Calculated properties

Task: estimate the r²SCAN result for tetragonal SrAu3Zn (space group I4mm).
Answer: Bader volume averaged over Sr sites 19.2 Å3, Bader volume averaged over Au sites 25.8 Å3 and Bader volume averaged over Zn sites 14.1 Å3

Task: estimate the r²SCAN+rVV10 result for monoclinic Nb6TeSe2 (space group C2/m).
Answer: Bader volume averaged over Nb sites 16.8 Å3, Bader volume averaged over Te sites 30.2 Å3 and Bader volume averaged over Se sites 25.0 Å3

Task: estimate the r²SCAN result for orthorhombic Sr2CaPt (space group Pnma).
Answer: Bader volume averaged over Sr sites 26.9 Å3, Bader volume averaged over Ca sites 30.6 Å3 and Bader volume averaged over Pt sites 57.3 Å3

Q: What does r²SCAN give for cubic ScMgPdIn (space group F-43m)?
A: The Bader volume averaged over Sc sites is 12.4 Å3, the Bader volume averaged over Mg sites is 6.6 Å3, the Bader volume averaged over Pd sites is 27.3 Å3 and the Bader volume averaged over In sites is 27.7 Å3.

Q: What does r²SCAN give for rhombohedral Ag2ZnSnCl6 (space group R3)?
A: The Bader volume averaged over Ag sites is 20.4 Å3, the Bader volume averaged over Zn sites is 10.6 Å3, the Bader volume averaged over Sn sites is 22.2 Å3 and the Bader volume averaged over Cl sites is 27.9 Å3.

Q: What does r²SCAN+U give for monoclinic Sr7CaMn3Ti5O24 (space group Cm)?
A: The Bader volume averaged over Sr sites is 15.1 Å3, the Bader volume averaged over Ca sites is 11.9 Å3, the Bader volume averaged over Mn sites is 6.6 Å3, the Bader volume averaged over Ti sites is 6.6 Å3 and the Bader volume averaged over O sites is 12.1 Å3.

Task: estimate the r²SCAN result for NiRhAs6 (space group C2/m).
Answer: Bader volume averaged over Ni sites 12.1 Å3, Bader volume averaged over Rh sites 17.1 Å3 and Bader volume averaged over As sites 19.9 Å3

Task: estimate the r²SCAN+rVV10 result for YAuTe2 (space group Cm).
Answer: Bader volume averaged over Y sites 16.0 Å3, Bader volume averaged over Au sites 25.7 Å3 and Bader volume averaged over Te sites 37.1 Å3

Q: What does r²SCAN give for rhombohedral Li7N2H (space group R-3m)?
A: The Bader volume averaged over Li sites is 3.6 Å3, the Bader volume averaged over N sites is 29.9 Å3 and the Bader volume averaged over H sites is 21.4 Å3.

Task: estimate the r²SCAN result for CuGaTeS (space group Cc).
Answer: Bader volume averaged over Cu sites 15.3 Å3, Bader volume averaged over Ga sites 15.3 Å3, Bader volume averaged over Te sites 34.9 Å3 and Bader volume averaged over S sites 25.0 Å3

Q: What does r²SCAN give for cubic La3Ni6Zn2 (space group Im-3m)?
A: The Bader volume averaged over La sites is 22.9 Å3, the Bader volume averaged over Ni sites is 14.4 Å3 and the Bader volume averaged over Zn sites is 15.7 Å3.

Q: What does r²SCAN give for hexagonal FeOs2Be3 (space group P63/mmc)?
A: The Bader volume averaged over Fe sites is 14.8 Å3, the Bader volume averaged over Os sites is 19.6 Å3 and the Bader volume averaged over Be sites is 1.9 Å3.

Task: estimate the r²SCAN+U result for orthorhombic BaLaCoO4 (space group P212121).
Answer: Bader volume averaged over Ba sites 23.3 Å3, Bader volume averaged over La sites 17.6 Å3, Bader volume averaged over Co sites 9.3 Å3 and Bader volume averaged over O sites 14.0 Å3

Task: estimate the r²SCAN result for hexagonal Zr6CuSb2 (space group P-62m).
Answer: Bader volume averaged over Zr sites 18.4 Å3, Bader volume averaged over Cu sites 22.0 Å3 and Bader volume averaged over Sb sites 31.1 Å3

Task: estimate the r²SCAN result for Y5Pd4Au (space group P4/mmm).
Answer: Bader volume averaged over Y sites 15.5 Å3, Bader volume averaged over Pd sites 27.5 Å3 and Bader volume averaged over Au sites 29.6 Å3

Task: estimate the r²SCAN result for HfPd8Sn2 (space group C2/m).
Answer: Bader volume averaged over Hf sites 12.6 Å3, Bader volume averaged over Pd sites 16.9 Å3 and Bader volume averaged over Sn sites 16.1 Å3

Task: estimate the r²SCAN+rVV10 result for orthorhombic CsCuUS3 (space group Cmcm).
Answer: Bader volume averaged over Cs sites 35.9 Å3, Bader volume averaged over Cu sites 13.4 Å3, Bader volume averaged over U sites 19.3 Å3 and Bader volume averaged over S sites 29.3 Å3

Task: estimate the r²SCAN result for Rb2NiIO6 (space group C2/m).
Answer: Bader volume averaged over Rb sites 26.3 Å3, Bader volume averaged over Ni sites 8.3 Å3, Bader volume averaged over I sites 8.8 Å3 and Bader volume averaged over O sites 16.1 Å3

Task: estimate the r²SCAN+U result for tetragonal Sr2FeSnO6 (space group P4/mmm).
Answer: Bader volume averaged over Sr sites 16.0 Å3, Bader volume averaged over Fe sites 6.8 Å3, Bader volume averaged over Sn sites 8.9 Å3 and Bader volume averaged over O sites 12.8 Å3

Q: What does r²SCAN give for trigonal NbMoGaC (space group P-3m1)?
A: The Bader volume averaged over Nb sites is 13.6 Å3, the Bader volume averaged over Mo sites is 14.0 Å3, the Bader volume averaged over Ga sites is 17.7 Å3 and the Bader volume averaged over C sites is 10.1 Å3.

Q: What does r²SCAN give for orthorhombic CaZn2 (space group Imma)?
A: The Bader volume averaged over Ca sites is 14.7 Å3 and the Bader volume averaged over Zn sites is 23.6 Å3.

Task: estimate the r²SCAN result for tetragonal Y2MgIn (space group P4/mmm).
Answer: Bader volume averaged over Y sites 20.6 Å3, Bader volume averaged over Mg sites 24.0 Å3 and Bader volume averaged over In sites 41.7 Å3

Task: estimate the r²SCAN result for Y2(SO4)3 (space group Pbcn).
Answer: Bader volume averaged over Y sites 12.7 Å3, Bader volume averaged over S sites 3.4 Å3 and Bader volume averaged over O sites 17.8 Å3

Task: estimate the r²SCAN result for tetragonal CaPdF4 (space group I-4m2).
Answer: Bader volume averaged over Ca sites 11.7 Å3, Bader volume averaged over Pd sites 18.0 Å3 and Bader volume averaged over F sites 14.2 Å3